First-principles data

Hf2SnSSe5 (P3m1)
functional: rVV10
lowest optical-branch frequency at the BZ center (negative for an imaginary mode): 17.27 cm-1

CaLaPd2Sb2 (P-3m1, no. 164), cell parameters taken from BaLaPd2Sb2
functional: DFT (r2SCAN)
lowest optical-branch frequency at the BZ center (negative for an imaginary mode): 36.84 cm-1

MgTaCu2 (P4/mmm)
functional: MACE-MPA-0 (machine-learned potential)
lowest optical-branch frequency at the BZ center (negative for an imaginary mode): 106.5 cm-1

AlAuSr2 (R3m, no. 160)
functional: PET-OMat-S (machine-learned potential)
lowest optical-branch frequency at the BZ center (negative for an imaginary mode): 71.10 cm-1

STe3Zn4 (Cm, no. 8)
functional: PET-OMat-S (machine-learned potential)
lowest optical-branch frequency at the BZ center (negative for an imaginary mode): 39.76 cm-1

Al2As5In5Sb2 (R3m, no. 160)
functional: DFT (PBEsol)
lowest optical-branch frequency at the BZ center (negative for an imaginary mode): 23.21 cm-1
orientation-averaged phonon thermal conductivity at 300 K: 8.293 W/m·K
phonon thermal conductivity perpendicular to the c-axis at 300 K: 9.663 W/m·K
lattice thermal conductivity in the c direction at 300 K: 5.554 W/m·K
average κ_L at 300 K (isotopically pure): 8.316 W/m·K

CdTe4Zn3 (Amm2, no. 38)
functional: DFT (PBEsol)
lowest optical-branch frequency at the BZ center (negative for an imaginary mode): 10.69 cm-1

MgSn8 (I4/mmm), on the lattice of MgIn8
functional: PET-OMat-S (machine-learned potential)
lowest optical-branch frequency at the BZ center (negative for an imaginary mode): 12.95 cm-1

Gd3ScN (Pm-3m)
functional: DFT (r2SCAN)
lowest optical-branch frequency at the BZ center (negative for an imaginary mode): 94.63 cm-1

IrPS (P2_13, no. 198)
functional: DFT (r2SCAN)
lowest optical-branch frequency at the BZ center (negative for an imaginary mode): 139.2 cm-1
ε_∞ (isotropic average): 13.02
directionally averaged long-wavelength refractive index: 3.608
birefringence (n_e − n_o): 0.000

germanous oxide (I4/m, no. 87)
functional: rVV10
lowest optical-branch frequency at the BZ center (negative for an imaginary mode): 51.21 cm-1

indium(II) sulfide (Fmm2, no. 42)
functional: HSE06+D3
lowest optical-branch frequency at the BZ center (negative for an imaginary mode): 43.64 cm-1

rhombohedral moly disulfide, at 4 gigapascals
functional: rev-vdW-DF2
lowest optical-branch frequency at the BZ center (negative for an imaginary mode): 290.6 cm-1

strontium dioxide (C2/c, no. 15)
functional: DFT (r2SCAN)
lowest optical-branch frequency at the BZ center (negative for an imaginary mode): 107.9 cm-1
orientation-averaged phonon thermal conductivity at 300 K: 4.454 W/m·K
average κ_L at 300 K (isotopically pure): 4.462 W/m·K

Al4Co5Si (P4/mmm, no. 123)
functional: DFT (PBEsol)
lowest optical-branch frequency at the BZ center (negative for an imaginary mode): 105.8 cm-1

MnNi7 (Fm-3m)
functional: MACE-MPA-0 (machine-learned potential)
lowest optical-branch frequency at the BZ center (negative for an imaginary mode): 124.8 cm-1

AgLi4Y (F-43m, no. 216)
functional: DFT (PBEsol)
lowest optical-branch frequency at the BZ center (negative for an imaginary mode): 76.43 cm-1

Ir3MoRu3W (Amm2, no. 38)
functional: DFT (PBEsol)
lowest optical-branch frequency at the BZ center (negative for an imaginary mode): 116.8 cm-1
electron-phonon coupling constant λ: 0.260
electronic mean free path at T = 300 K: 12.20 nm

Nb2P4TiW (Pmm2, no. 25)
functional: PET-OMat-S (machine-learned potential)
lowest optical-branch frequency at the BZ center (negative for an imaginary mode): 89.29 cm-1

Ge2NbSi2Ti (C2, no. 5)
functional: DFT (PBEsol)
lowest optical-branch frequency at the BZ center (negative for an imaginary mode): 125.3 cm-1
electron-phonon coupling constant λ: 0.206
electronic mean free path at T = 300 K: 17.00 nm

AlAs5Ga2In2 (I-4m2, no. 119), -1.6% (001) biaxial strain
functional: PET-OMat-S (machine-learned potential)
lowest optical-branch frequency at the BZ center (negative for an imaginary mode): 44.36 cm-1

LaLuP2 (P4/mmm, no. 123)
functional: HSE12s
lowest optical-branch frequency at the BZ center (negative for an imaginary mode): 85.48 cm-1

RbAsCl3F (P1), -3% biaxial strain in the (001) plane
functional: DFT (PBEsol)
lowest optical-branch frequency at the BZ center (negative for an imaginary mode): 50.95 cm-1
ε_∞ (isotropic average): 2.838
directionally averaged long-wavelength refractive index: 1.685

Au2HgS2Se2Si (C2, no. 5)
functional: DFT (r2SCAN)
lowest optical-branch frequency at the BZ center (negative for an imaginary mode): 37.12 cm-1